pristine RuAl (110) facet, surface Al atom (bonded to 6 Ru and 4 Al, and to C of the adsorbate; level with the adsorbate-free surface's top heavy atom) beside reacted ZnMe2 (split into CH3Zn (on Ru) and CH3 (on Al and Ru)), coverage 1.00 per nm² by RPBE ΔSCF on r²SCAN+rVV10 geometries (remark: its lab check passed, but had no case like this; its calibration, in a metal, may not carry over; other products may be lower) -> Al 2p3/2 core-level binding energy relative to EF (calibrated against one experimental peak) 72.37 eV
the gas-phase reaction Mo(N(CH3)2)4 + HOSiH2OSiH2OH → Mo(OSiH2OSiH2OH)(N(CH3)2)3 + HN(CH3)2, second reactant: a molecular model of a pair of neighbouring silanols; surface modeled: silica by collision theory for hard spheres 5 Å across (remark: not checked against measurements; no saddle was found, and the real rate may be far lower; a proton relay through the neighboring OH wasn't searched, and can be far lower; a second search found a slower path, over a saddle) -> log10 k∞ at 100 °C (upper limit, k∞ in cm³ molecule⁻¹ s⁻¹) -9.6, log10 k∞ at 200 °C (upper limit, k∞ in cm³ molecule⁻¹ s⁻¹) -9.6, log10 k∞ at 300 °C (upper limit, k∞ in cm³ molecule⁻¹ s⁻¹) -9.5, log10 k∞ at 400 °C (upper limit, k∞ in cm³ molecule⁻¹ s⁻¹) -9.5
Si(100)-(2×1) with one Cl on each dimer atom and adsorbed CO, coverage 0.85 per nm², intact by rev-vdW-DF2//r²SCAN+rVV10 (remark: not checked against measurements) -> adsorption energy (negative if bound) -0.09 eV
alpha-Al2O3 (space group R-3c), N on O's site, charge +5, N relaxed off the site, like an interstitial beside a vacancy, no free-carrier scattering, averaged over directions by PBEsol (partly with r²SCAN force constants) + T-matrix and Boltzmann transport (remark: the same calculation in r2SCAN missed its lab check on dopants that give free carriers; the defect's scattering is probably a little low) -> phonon thermal conductivity at 300 K and a defect density of 1 × 10¹⁷ cm⁻³ 36.4 W/m-K, κ_lat(300 K) at a defect concentration of 1×10¹⁸ cm⁻³ 36.2 W/m-K, κ_lat(300 K) at a defect concentration of 1×10¹⁹ cm⁻³ 33.9 W/m-K, lattice heat conductivity for 1 × 10²⁰ defects per cubic centimetre at 300 K 23.5 W/m-K, phonon thermal conductivity at 300 K and a defect density of 1 × 10²¹ cm⁻³ 11.0 W/m-K
polar orthorhombic (Pca21) ZrO2 with Al on 9.38% of the cation sites and V on 9.38% of the cation sites, stress-free, one quasi-random Zr26Al3V3O64 cell, single domain, axis 1 the long one and 3 along the polarization as counted from fluorite by r²SCAN (remark: not checked against measurements; the polar phase is strongly distorted) -> C44 68 GPa, C55 12 GPa, C66 54 GPa
surface reaction Al(Me-amd)(CH3)(ads) → Al(Me-amd)(ads) + CH3(ads) on RhAl(110) (Al/Rh termination), Me-amd: N,N'-dimethylacetamidinate by r²SCAN+rVV10//rev-vdW-DF2 (remark: the same calculation in rev-vdW-DF2 missed its lab check) -> energy barrier for the surface reaction from the adsorbed initial state 0.66 eV
low-density amorphous structure of InGaZnO4 at 5.53 grams per cubic centimetre, Zn atom (bonded to 3 O; to 4 O without the defect; 2.13 Å from the defect) at an O vacancy (charge +2; the missing O was bonded to 2 Ga and 3 Zn; nearest metals Zn at 2.1 Å, Ga at 2.2 Å, Zn at 2.4 Å, Zn at 2.4 Å and Ga at 2.8 Å) by HSE06 on r²SCAN geometries (remark: such values missed their lab check; a learned potential made the glass; includes a lasting rearrangement of the glass) -> ⁶⁷Zn quadrupole coupling C_Q (eQV_zz/h) 49.0 MHz
pair of neutral N and Tc atoms in vacuum, lowest electronic state found, head-on collision, by centre-of-mass energy by scalar-relativistic MP2 (remark: not checked against measurements) -> r_min(E = 1000 eV) 0.4211 Å
an extra Co atom in amorphous HfO2, charge -1, Fermi level at mid-gap, mean over cells' lowest sites by PBEsol on r²SCAN geometries (remark: not checked against measurements; a learned potential made the glass; the glass settled further in some cells) -> E_sol vs. bulk Co 2.85 eV, solution energy with a gas-phase Co atom as reference -2.97 eV
TiN(100) (clean surface), reaction BuCHCH2 → C6H11* + H* (by C-H scission, with the H going to the surface's N; BuCHCH2 = 1-hexene), 1.16 nm² cell by RPBE//r²SCAN+rVV10 (remark: r2SCAN+rVV10 missed its lab check on barriers) -> ΔETS (vs. separated reactants) 1.87 eV
Zr(BH4)4(s), molecular crystal, space group P-43m, 1 formula unit per primitive cell by rev-vdW-DF2 (remark: the crystal has an imaginary mode) -> mean Zr-B bond length 2.311 Å, nearest H–H distance between neighbouring molecules 2.48 Å, smallest intermolecular B–H separation 3.29 Å, nearest B–B distance between neighbouring molecules 4.11 Å
gas-phase dissociative ionization e⁻ + Al(nBu)Cl2 → AlCl2 + nBu⁺ (rearranged) + 2 e⁻ by ωB97M-V//ωB97X-D3(BJ) (remark: not checked against measurements) -> thermochemical reaction threshold ΔE(0 K) 10.48 eV
surface reaction H2(ad) → 2 H(ad) on Ru(0001) with coadsorbed cyclopentadienyl at 2.5 nm⁻², 1.59 nm² cell by r²SCAN+rVV10//rev-vdW-DF2 (remark: the same calculation in rev-vdW-DF2 missed its lab check on clean surfaces' barriers; the clean surface's cell may differ in width; the top lies below the separated reactants or products) -> transition-state energy relative to that on the clean surface, both referenced to the gas phase 0.03 eV
non-crystalline In–Ga–Zn oxide with [In]:[Ga]:[Zn] = 3:1:2, O atom (neighbours Zn at 1.97 Å (which has 5 O), In at 2.10 Å (5 O), In at 2.18 Å (5 O), In at 2.27 Å (5 O); 2.55 Å from the defect) at an O vacancy holding one H (charge +1; as H on metal; the missing O was bonded to 4 In; nearest metals In at 2.1 Å, In at 2.3 Å, In at 2.3 Å, In at 2.5 Å and Ga at 3.5 Å) by LAK on r²SCAN geometries (remark: such values missed their lab check; a learned potential made the glass; the sign means little, as η is near 1) -> ¹⁷O C_Q 3.08 MHz, electric field gradient asymmetry parameter 0.89
clean (-111)-oriented monoclinic HfO2 surface, Cl atom (bonded to 2 Hf of the surface) of reacted Cl2 (split into Cl (on O) and Cl (on Hf)), coverage 0.76 per nm² by PBEsol ΔSCF on r²SCAN+rVV10 geometries (remark: its lab check passed, but had no case like this; other products may be lower) -> Cl 2p3/2 BE (vs. E_vac of the adsorbate-free surface, one-point calibration to experiment) 203.51 eV
IrCl(CO)2 + SiH2Cl2 → Ir(SiH2Cl)Cl2(CO)2 (gas phase, oxidative addition) by ωB97X-D3(BJ) -> partial charge on the product's iridium atom (Hirshfeld scheme) 0.15 e